With transition-state theory on r²SCAN+rVV10, we obtain for the reaction Y-O + H2O → Y-OH + H-O of one molecule with one Y-O bond in Y<sub>2</sub>Si<sub>2</sub>O<sub>7</sub> with an amorphous structure (reaction at one typical 2.19 Å bond, where the attacked Y has 7 O ligands and the departing O binds 1 Si and 2 Y at 108° and 141° to that bond) (remark: not checked against measurements; a learned potential made the glass; other bonds change too; the attacked bond doesn't fully break; no tunnelling or back reaction) a log10 of the prefactor in s⁻¹ (including the zero-point term, 25 °C) of 14.1, a log10 of the prefactor in s⁻¹ (including the zero-point term, 400 °C) of 13.5 and a log10 of the prefactor in s⁻¹ (including the zero-point term, 900 °C) of 13.4.